Computed values

compound	symmetry	case	functional	result	measured
beta-Mg$_3$As$_2$	P-3m1, trigonal	treated as non-magnetic	r²SCAN+rVV10	density ρ 3.52 g/cm³; atomization energy per atom 3.07 eV atom⁻¹	Mg3As2 (phase not stated): density = 3.148 g/cm³ (298 K)
Sc$_2$Nb$_3$Si$_4$	Pnma, orthorhombic	-	r²SCAN	density ρ 5.28 g/cm³; energy relative to the most stable decomposition products -81 meV/atom; atomization energy per atom 5.98 eV atom⁻¹; N(E$_F$) 0.33 per eV per atom	-
orthorhombic sodium cobalt sulfide (NaCo2S2)	Pnma, no. 62	-	r²SCAN	density ρ 4.19 g/cm³; energy relative to the most stable decomposition products 94 meV/atom; atomization energy per atom 3.89 eV atom⁻¹; N(E$_F$) 0.25 per eV per atom	-
Cu$_2$S	P2$_1$, monoclinic	-	r²SCAN	density ρ 5.92 g/cm³; energy relative to the most stable decomposition products 45 meV/atom; atomization energy per atom 3.75 eV atom⁻¹	Cu2S (chalcocite, orthorhombic): density = 5.6 g/cm³; Cu2S (phase not stated): cohesive energy = 3.55 eV per atom (heats of formation)
Co$_2$Si	Pnma, orthorhombic	-	r²SCAN	density ρ 7.74 g/cm³; energy relative to the most stable decomposition products 4 meV/atom; atomization energy per atom 5.02 eV atom⁻¹; N(E$_F$) 0.47 per eV per atom	density = 7.42 g/cm³ (α (orthorhombic))
Sc$_3$HfC$_3$	Pm-3m, cubic	-	r²SCAN+rVV10	density ρ 5.85 g/cm³; energy relative to the most stable decomposition products 76 meV/atom; atomization energy per atom 6.77 eV atom⁻¹; N(E$_F$) 0.37 per eV per atom	-
Ti$_2$MoSi	F-43m, cubic	-	r²SCAN	density ρ 6.11 g/cm³; energy relative to the most stable decomposition products 268 meV/atom; atomization energy per atom 5.23 eV atom⁻¹; N(E$_F$) 0.58 per eV per atom	-
K$_3$Ti$_2$ON$_3$	Pnma, orthorhombic	-	r²SCAN	density ρ 2.63 g/cm³; atomization energy per atom 4.58 eV atom⁻¹	-
Ni3VW2O12	P2/c	-	r²SCAN	density ρ 7.18 g/cm³; energy relative to the most stable decomposition products 37 meV/atom; atomization energy per atom 5.74 eV atom⁻¹; N(E$_F$) 0.25 per eV per atom	-
TiNiPd2	P4/mmm	-	r²SCAN	density ρ 9.69 g/cm³; energy relative to the most stable decomposition products 51 meV/atom; atomization energy per atom 4.93 eV atom⁻¹; N(E$_F$) 0.26 per eV per atom	-
Rh$_2$PtSnBi$_2$	P6$_3$/mmc, hexagonal	-	r²SCAN+rVV10	density ρ 12.57 g/cm³; atomization energy per atom 4.69 eV atom⁻¹; N(E$_F$) 0.468 per eV per atom	-
Ag$_3$AlO$_4$	P-43n, cubic	-	r²SCAN	density ρ 6.70 g/cm³; energy relative to the most stable decomposition products 129 meV/atom; atomization energy per atom 3.99 eV atom⁻¹; N(E$_F$) 0.46 per eV per atom	-
ScGe$_2$Te$_2$	R-3m, rhombohedral	-	PBEsol	density ρ 5.38 g/cm³; energy relative to the most stable decomposition products 67 meV/atom; N(E$_F$) 0.16 per eV per atom	-
ordered Cd$_{0.6}$Zn$_{0.4}$Te$_{0.2}$Se$_{0.8}$	Imm2, orthorhombic	-	r²SCAN+rVV10	density ρ 5.64 g/cm³; energy relative to the most stable decomposition products 29 meV/atom; atomization energy per atom 2.76 eV atom⁻¹	-
Ni$_2$SiP	Pbcm, orthorhombic	-	r²SCAN	density ρ 5.92 g/cm³; energy relative to the most stable decomposition products 60 meV/atom; atomization energy per atom 4.76 eV atom⁻¹; N(E$_F$) 0.53 per eV per atom	-
LuThSi2	C2/c	-	r²SCAN	density ρ 8.61 g/cm³; energy relative to the most stable decomposition products 69 meV/atom; atomization energy per atom 5.62 eV atom⁻¹; N(E$_F$) 0.60 per eV per atom	-
Bi$_2$O$_3$	Ia-3, cubic	-	r²SCAN+rVV10	density ρ 9.11 g/cm³; energy relative to the most stable decomposition products 120 meV/atom; atomization energy per atom 3.95 eV atom⁻¹	Bi2O3 (P21/c): cohesive energy = 1735.6 kJ/mol (298 K, standard enthalpy of atomisation); Bi2O3 (α, P21/c): density = 9.4 g/cm³ (X-ray density)
Li$_4$YMgN$_3$	C222, orthorhombic	-	r²SCAN	density ρ 2.95 g/cm³; energy relative to the most stable decomposition products 107 meV/atom; atomization energy per atom 3.73 eV atom⁻¹	-
La6Zr3N10	C2/m	-	r²SCAN	density ρ 6.47 g/cm³; energy relative to the most stable decomposition products 64 meV/atom; atomization energy per atom 6.25 eV atom⁻¹	-
Mg$_{15}$TeSe$_2$S$_{12}$	Imm2, orthorhombic	-	r²SCAN	density ρ 3.09 g/cm³; energy relative to the most stable decomposition products 33 meV/atom; atomization energy per atom 3.86 eV atom⁻¹	-
CoNi$_3$Pt$_2$	P2/m, monoclinic	-	r²SCAN	density ρ 13.85 g/cm³; energy relative to the most stable decomposition products 34 meV/atom; atomization energy per atom 5.09 eV atom⁻¹; N(E$_F$) 0.82 per eV per atom	-
NiGeSb$_2$	P2$_1$/c, monoclinic	-	r²SCAN	density ρ 7.16 g/cm³; energy relative to the most stable decomposition products 46 meV/atom; atomization energy per atom 3.50 eV atom⁻¹; N(E$_F$) 0.07 per eV per atom	-
AuInS$_2$	R-3m, rhombohedral	-	r²SCAN	density ρ 6.55 g/cm³; energy relative to the most stable decomposition products -13 meV/atom; atomization energy per atom 3.47 eV atom⁻¹	-
LiSbO$_3$	Pnna, orthorhombic	-	r²SCAN+rVV10	density ρ 5.48 g/cm³; energy relative to the most stable decomposition products -48 meV/atom; atomization energy per atom 4.50 eV atom⁻¹	-